the CaS(100)/AlAs(100) interface was studied in r2SCAN+rVV10 with HSE06 band edges, where its valence band discontinuity ΔE_v (positive if higher in CaS) equals -1.68 eV and its conduction band discontinuity ΔE_c (positive if higher in CaS) equals -0.262 eV.